Computed values

formula	symmetry	system	theory	remark	workfunction [eV]
PtNiSiGe	P21	(100) surface, 10.8 Å film	DFT (LDA)	-	5.02
Li2MgCd	Fm-3m	(110) surface, 11.8 Å film	PW91	-	3.67
(1 0 0) ThCr2Si2-type LaPd2As2 surface	-	6.4 Å thick layer	RPBE	-	3.68
CrCo	P4/mmm	(110) surface, 3.5 Å film	DFT-PBEsol	doubtful	4.67
(1 1 0) B1 lanthanum monoarsenide surface	-	10.9 Å thick layer	PBE+D3(BJ)	-	3.30
beta-FeP4	C2/c	(001) surface, 8.2 Å film	DFT-PBEsol	doubtful	5.19
(1 1 0) Mg2PtAg surface	P4/mmm	4.4 Å thick layer	DFT-PBE	-	3.74
HfTaSe4	P2/m	sheet, 1 layer	DFT (LDA)	-	4.95
boron antimonide	-	neutral B vacancy in a sheet, supercell size: 32 atoms	DFT-PBE	-	4.71
FeCoB2	Amm2	(010) surface, 8.6 Å film	DFT-PBE	-	4.73
(1 0 0) LaIr2As2 surface	P4/nmm	8.7 Å thick layer	DFT-PBE	-	3.96
(11-20) copper chromium disulfide surface	R3m	7.0 Å thick layer	DFT-PBE	-	4.86
(0 1 0) ordered NbAs0.5P0.5 surface	Imm2	5.2 Å thick layer	DFT-PBE	-	4.39
gallium(II) selenide	-	substitutional Pb on the Ga site in a sheet, in-plane biaxial strain ε = +2%, substitution fraction 1/18	DFT-PBE	-	4.48
ruthenium metal	-	(0001) film, ~8 Å thick, outermost Ru replaced by Ir	vdW-DF-cx	-	5.65
(1 0 0) ScVSi2 surface	Pmn21	7.2 Å thick layer	DFT-PBE	-	3.90